Computed values

formula  space group  functional  (∂P/∂T)_V at 300 K (r2SCAN) [MPa/K]  average Grüneisen parameter at 300 K (r2SCAN)  mean linear thermal expansion coefficient at 300 K from r2SCAN [ppm/K]
tetragonal Bi2Na3K3  P4/nmm  r2SCAN+rVV10, quasi-harmonic to first order  1.94  1.54  37.6
Li4ZnP2  Cc  r2SCAN+rVV10, quasi-harmonic to first order  3.51  1.42  23.3
trigonal Li11NaP4  P3m1  r2SCAN+rVV10, quasi-harmonic to first order  2.76  1.23  24.7